DFT results

Calculations on a surface Si atom (bonded to 3 Si, and to Ga of the adsorbate; 0.2 Å below the adsorbate-free surface's top heavy atom) beside reacted GaEt3 (split into C4H10Ga (on Si) and C2H5 (on Si)) on bare Si(100), with buckled dimers (p(2×2)) (coverage 0.85 per nm²) with r2SCAN ΔSCF on r2SCAN+rVV10 geometries (remark: its lab check passed, but had no case like this; other products may be lower) yield a core-level Si 2p3/2 binding energy (from the vacuum level of the adsorbate-free surface, calibrated to one measured line) of 103.92 eV, a core-level Si 2p3/2 binding-energy shift (relative to the substrate's own line) of -0.33 eV, an initial-state part of the Si 2p3/2 shift (relative to the substrate's own line) of -0.39 eV and a final-state (screening) part of the Si 2p3/2 shift (relative to the substrate's own line) of 0.06 eV.